Simulation summary

formula & system & theory & remark & penetration barrier through the adlayer, relative to the gas-phase molecule [eV] \\
\hline
WOCl$_{4}$ adsorbate on a tetragonal WSi$_{2}$(112) slab with Si termination and a pre-existing O adlayer of 12.1 atoms nm⁻² & cell cross-section 1.24 nm^2 & optB88-vdW//rev-vdW-DF2 & may include a further rebuilding of the surface; a rough estimate, and no saddle & 1.55 \\